Simulation summary

- Cs2HgS2 [Pbam, No. 55]: DFT-PBEsol cell volume per atom 36 A^3/atom
- ordered In0.4Ga0.6P [C2, No. 5]: PET-MAD-S 1.6+D3(BJ) (machine-learned potential) bulk modulus 75 GPa
- In6SbAs2P3 [P31m, No. 157]: GFN1-xTB (tight binding) cell volume per atom 28 A^3/atom
- Pb6SnSe7 [I4/mmm, No. 139], -2% uniaxial deformation along [001]: DFT-PBE lattice parameter a 4.390 Å, c 42.51 Å, ρ_calc 7.761 g/cc, mean NN distance 3.023 Å, minimum distance from Se to its nearest neighbors 2.978 Å, distance from Se to its farthest first-shell neighbor 3.105 Å